adsorbed RuHF4 on Al-terminated RuAl(100); rev-vdW-DF2; shortest adsorbate-to-substrate Ru–Al bond distance: 2.73 Å; shortest adsorbate-to-substrate F–Al bond distance: 1.78 Å; Ru–F bond length in the adsorbate: 2.13 Å; Ru–H bond length in the adsorbate: 1.60 Å